Simulation summary

Within r²SCAN+U, Tl<sub>2</sub>FeSnF<sub>6</sub> [#59] is found to have a CBM effective mass of 0.86 mₑ.

Within r²SCAN+rVV10, NaPb<sub>2</sub>InCl<sub>8</sub> [#10] is found to have a CBM effective mass of 1.60 mₑ.